First-principles data

According to r²SCAN, cubic Rb3Sb in Fm-3m has a formation energy of -0.50 eV per atom. At the GGA-PBE level, MoNbS3Se in P3m1 (remark: doubtful: it includes the strain energy of another functional's geometry) shows a formation energy of -0.85 eV per atom. According to GGA-PBE, Al2Ge in P-3m1 has a formation energy of 0.12 eV per atom. According to r²SCAN, Au3PdTh2 in P-6m2 has a formation energy of -0.78 eV per atom. According to PBEsol+D3(BJ), Ga8S3Se3Te2 in Cm (remark: doubtful: it includes the strain energy of another functional's geometry) has a formation energy of -0.50 eV per atom. At the GGA-PBE level, HfO4W in P4/mmm shows a formation energy of -2.36 eV per atom. At the GGA-PBE level, Al2O6TiY in I-42m shows a formation energy of -2.94 eV per atom. At the PET-OMAD-S (machine-learned potential) level, WN (tungsten mononitride) in P63mc shows a formation energy of -0.39 eV per atom. As measured, WN (δ, WC-type, P-6m2) has a formation enthalpy of -24.5 kJ/mol (298 K). At the GGA-PBEsol level, SnSi3O8 in P2/m shows a formation energy of -2.45 eV per atom. According to MACE-MPA-0 (machine-learned potential), Au5Ga in R32 has a formation energy of -0.05 eV per atom. According to GGA-PBE, ordered In0.5Al0.5P in P3m1 has a formation energy of -0.41 eV per atom. According to PBE+U, Cu4F7Fe in F-43m has a formation energy of -1.66 eV per atom. According to PET-OMat-S (machine-learned potential), AlGa5P6 in P3m1 has a formation energy of -0.46 eV per atom. At the PBE+D3 level, Mg3P2 (magnesium phosphide) in Pn-3m shows a formation energy of -0.38 eV per atom. Measurements on Mg3P2 (Ia-3) find a formation enthalpy of -0.96269 eV/atom (298 K). At the GGA-PBEsol level, Pt2GeSi in Pm (remark: doubtful: it includes the strain energy of another functional's geometry) shows a formation energy of -0.54 eV per atom. According to r2SCAN+rVV10, ordered Sr0.5Ca0.5Br2 in P4/nmm (remark: doubtful: it includes the strain energy of another functional's geometry) has a formation energy of -2.31 eV per atom.